DFT results

Crystal	Symmetry	System	Method	E_f [eV]
BaSr₃Ti₄O₁₂	P4/mmm	v(Ba)⁰ center, Ba-rich regime	DFT-r2SCAN	9.14